Calculated properties

TiIrGe (Pnma, No. 62) | r2SCAN | incompressibility 205 GPa
NiPtGe (P4/nmm, No. 129) | r2SCAN | G 44 GPa | elastic modulus 124 GPa
AgBi2CuCl8 (P2/c, No. 13), (010) slab, slab: large | the study of adsorption in HSE06 (starting from r²SCAN's structures) | HSE06 adsorption energy of CO -0.26 eV
Pt8Cu3Ag5 (R-3m, No. 166) | r²SCAN+rVV10 | E_f -0.10 eV atom⁻¹
NiSn (P6/mmm) | r2SCAN | incompressibility 125 GPa
ScSiTe3 (R-3, No. 148) | r²SCAN+rVV10 | G 17 GPa | elastic modulus 43 GPa
PbIn6Hf(BO3)8 (R-3) | r2SCAN | incompressibility 157 GPa
Y2Au (Pnma, No. 62) | r2SCAN | D_calc 7.85 g/cm³ | ΔE vs. competing phases -46 meV/atom | energy of cohesion 4.59 eV atom⁻¹ | density of states at the Fermi level 0.83 per eV per atom
KCuS4 (C2/c, No. 15), Ni_{Cu} center | r²SCAN, against HSE06's band edges | donor ionization energy ΔE_D from the conduction band edge 1.98 eV | dopant acceptor level above the VBM 1.45 eV | depth of the deepest CTL from the closest band edge 1.17 eV
CuBe3AlO5 (R-3m), (10-11) surface | r²SCAN+U (remark: may be polar) | E_surf 1.61 J/m^2
NiGa2 (Immm, No. 71) | r2SCAN | D_calc 7.58 g/cm³ | ΔE vs. competing phases 40 meV/atom | energy of cohesion 3.77 eV atom⁻¹ | density of states at the Fermi level 0.31 per eV per atom
barium digermanate (Cmce, No. 64) | HSE06 | V/N 12.3 Å3/atom